BEEF-vdW predicts that SrCd2Bi2 [C2/m, monoclinic] (on the lattice of SrZn2Bi2) has a DOS within ~0.2 eV of EF of 0.037 states/eV per atom.

hybrid DFT (HSE06) predicts that YbCo2 [I41/amd, tetragonal] has a calculated energy gap of 0.0 eV.

optB88-vdW predicts that Li6S2Se [I4/mmm] (+0.75% biaxial strain in the (001) plane) has an E(ε) − E(0) of 0.401 meV atom⁻¹ and an average in-plane stress (tensile positive) of 0.655 GPa.

DFT (r2SCAN) gives Ta2Li [P21/m, monoclinic] (at 10 GPa) a lowest ω_opt(Γ) (< 0 if imaginary) of 59.53 cm^-1.

hybrid DFT (HSE06) predicts that MgHfAg4 [Cmmm, orthorhombic] (at 1.5 GPa) has a calculated energy gap of 0.0 eV.

DFT (LDA) predicts that MoCoPt2 [Cmcm, orthorhombic] has a DOS within ~0.4 eV of EF of 1.150 states/eV per atom, a spin polarisation near the Fermi level of -10.52 % and a maximum local spin moment of 0.689 μB.

HISS gives MgSnS2 [R-3m, rhombohedral] (at 2 GPa) a calculated minimum vertical band gap of 1.094 eV.

hybrid DFT (HSE06) gives TiNi2 [Fd-3m, cubic] a lowest ω_opt(Γ) (< 0 if imaginary) of -78.27 cm^-1.

TM predicts that VWP2 [Imm2, orthorhombic] has a formation energy of -0.7 eV per atom.

DFT (PBEsol) gives BeAg2PbS4 [I-4, tetragonal] a volume per atom of 21 A^3/atom.

DFT (PBEsol) predicts that Ba2N [P4/nmm] has a lowest ω_opt(Γ) (< 0 if imaginary) of 22.79 cm^-1.

DFT (PBEsol) gives WPtNi [P4/nmm, tetragonal] a S-wave velocity of the polycrystalline material of 2.399 km s⁻¹ and a ΘD (elastic) of 334.4 K.

DFT (LDA) predicts that CuInSiTe3Se [P1] (remark: doubtful) has an electron effective mass m* of 0.40 m0.

vdW-DF2 predicts that Zr2Co2BiSb [P-4m2] (1 + 1 superlattice) has a calculated energy gap of 1.0 eV.

OFR2 gives NbNi2Mg [P4/mmm, tetragonal] (on the lattice of NbNi2In) a DOS within ~0.2 eV of EF of 0.619 states/eV per atom and an average Fermi velocity of 3.569 10⁵ m/s.

r2SCAN+SOC predicts that Ta3Au2 [I4/mmm] has a formation energy of -0.2 eV per atom.

revTPSS predicts that TaFeAuAl [F-43m, cubic] (remark: not the ground state) has a magnetic moment of 0.4 μB per atom.

r2SCAN+D4+SOC predicts that ordered InAs0.8Sb0.2 [R3m, rhombohedral] (at 1 GPa) has a volume per atom of 29 A^3/atom.

DFT (PBEsol) gives CaGeTeSe [P2/m, monoclinic] a hole conductivity effective mass (directional harmonic mean) of 0.521 m0, an isotropic shear modulus μ (Hill approximation) of 32.19 GPa, a polycrystalline Young's modulus (Hill) of 79.83 GPa, a max. Γ phonon freq. (computed cell) of 233.2 cm^-1, a νH of 0.240 and a polycrystalline P-wave velocity of 4.327 km s⁻¹.

DFT (LDA) gives Al2B4As3P3 [Cm, monoclinic] (remark: doubtful: it includes the strain energy of another functional's geometry) a mixing energy relative to AlB2As3 and AlB2P3 in the P3m1 structure of 7.184 meV atom⁻¹.

WC predicts that KGaSe2 [C2/c, monoclinic] has an electron effective mass m* of 0.24 m0.

DFT (r2SCAN) gives Ag2Fe2SeTe3 [C2, monoclinic] (remark: not the ground state) a DOS within ~0.2 eV of EF of 0.596 states/eV per atom, a spin polarisation near the Fermi level of -8.44 % and a maximum local spin moment of 3.559 μB.

r2SCAN+SOC predicts that Au3BiS4 [I-42m] has a volume per atom of 24 A^3/atom.

DFT (LDA) gives ScMoV4 [F-43m, cubic] a formation energy of 0.1 eV per atom.